At the PBE+D4+U level, rhombohedral CdInAlO₄ (R3m) shows an average electron effective mass of 0.22 mₑ. According to SCAN, trigonal InAl₂PAs₂ (P3m1) (same cell size and shape as GaAl₂PAs₂) has an average electron effective mass of 0.33 mₑ. At the GGA-PBE level, tetragonal InAl₂As₂Sb (I-4m2) (same cell size and shape as GaAl₂As₂Sb) shows an average electron effective mass of 0.10 mₑ. According to r2SCAN meta-GGA, tetragonal PbZnS₂ (P-4m2) has an average electron effective mass of 0.36 mₑ. Measurements on unstrained BP (zincblende, F-43m) find an electron mass of 0.67 m_e (300 K). At the GGA-PBEsol level, zinc-blende BP (F-43m) (-3% biaxial strain in the (111) plane) shows an average electron effective mass of 0.34 mₑ. At the GGA-PBEsol level, wurtzite aluminum nitride (P6₃mc) shows an average electron effective mass of 0.30 mₑ. According to DFT-LDA, HfPtSi (F-43m) (+1.2% biaxial strain in the (001) plane) (remark: doubtful) has an average electron effective mass of 1.12 mₑ. At the rev-vdW-DF2 level, Li4I3Cl (Pm-3m) shows an average electron effective mass of 0.38 mₑ. According to r2SCAN meta-GGA, cubic SrF2 (Fm-3m) has an average electron effective mass of 0.53 mₑ. According to GLLB-SC, rock-salt CaS (Fm-3m) (+1.5% biaxial strain in the (001) plane, other dimensions held) (remark: doubtful) has an average electron effective mass of 0.45 mₑ. At the GGA-PBEsol level, rock salt sodium bromide shows an average electron effective mass of 0.31 mₑ. At the r2SCAN meta-GGA level, tetragonal calcium molybdate (I4₁/amd) shows an average electron effective mass of 1.20 mₑ. When GaP (zincblende, F-43m) at ambient pressure is measured, the electron mass is 0.35 m_e. According to RPBE+D3+SOC, zinc blende gallium(III) phosphide (F-43m) (P = 0.5 GPa) has an average electron effective mass of 0.31 mₑ. At the vdW-DF-cx level, delafossite CuRhO2 (R-3m) shows an average electron effective mass of 0.50 mₑ. According to DFT-LDA, cubic YLu₃Ni₄Sb₄ (P-43m) (remark: doubtful: the gap is so narrow that the bands may be inverted) has an average electron effective mass of 0.69 mₑ. According to PBE+D3, tetragonal ordered Mg₀.₅Zn₀.₅Te (P-4m2) (under biaxial strain of +1% in the (001) plane, other dimensions fixed) has an average electron effective mass of 0.12 mₑ. In the lab, SiO2 (amorphous) shows an electron mass of 0.5 m_e (film, tunnelling effective mass, thermally grown thin oxide, Fowler-Nordheim tunnelling). According to DFT-LDA, beta-cristobalite silicon dioxide (I-42d) has an average electron effective mass of 0.55 mₑ. At the GGA-PBEsol level, trigonal ScAgSe₂ (P-3m1) shows an average electron effective mass of 0.40 mₑ. At the GGA-PBEsol level, trigonal MgBeSe₂ (P3m1) shows an average electron effective mass of 0.21 mₑ. According to WC, cubic ordered AlAs₀.₇₅P₀.₂₅ (P-43m) has an average electron effective mass of 0.30 mₑ. At the WC level, InAlPAs (Pmm2) shows an average electron effective mass of 0.10 mₑ. According to PBE+D3(BJ), hexagonal potassium antimonide has an average electron effective mass of 0.12 mₑ. According to r2SCAN+rVV10, In2AlP2As (P3m1) has an average electron effective mass of 0.10 mₑ. At the RPBE level, cubic lead difluoride (Fm-3m) shows an average electron effective mass of 0.65 mₑ.